crystal	space group	case	functional	remark	highest-frequency Γ mode without LO–TO splitting [cm⁻¹]
BaNaAs	P4/nmm	-	PET-OMat-S (machine-learned potential)	without LO-TO splitting	185
Zn$_2$Cd$_2$CaS$_5$	R3m	-	r2SCAN	without LO-TO splitting	365
AlPtTi	P6$_3$/mmc	+1.2% uniaxial deformation along [11$\bar{2}$0]	PET-MAD-S 1.6 (machine-learned potential)	without LO-TO splitting	335
GaKTe$_2$	I$\bar{4}$2d	-	PBEsol	without LO-TO splitting	213
PtMo	Pmma	-	HISS	without LO-TO splitting	239
tetragonal HKRb2Te	P4/mmm	+2% axial strain in the [100] direction	SG4	without LO-TO splitting	684
LaAg2Al2	I4/mmm	-	LDA	without LO-TO splitting	352
RhLiSSe	R3m	-	N12	without LO-TO splitting	303
Mg3Zn4S7	R3m	-	PBEsol	without LO-TO splitting	418
CuNi2Co3	P4/mmm	-	HSE06	without LO-TO splitting	282
TaZrCN	Pmm2	-	PET-OMat-S (machine-learned potential)	without LO-TO splitting	721
Sn$_2$Cs$_2$O$_3$	R$\bar{3}$m	-	LDA	without LO-TO splitting	672
MgHg3Te4	P-43m	-	r2SCAN	without LO-TO splitting	244
Au4SnSb	C2/m	-	HSE06	without LO-TO splitting	112
Ca$_4$GeAs	P4/mmm	-	BEEF-vdW	without LO-TO splitting	197
GaIrTiMg	F$\bar{4}$3m	-	r2SCAN	without LO-TO splitting	341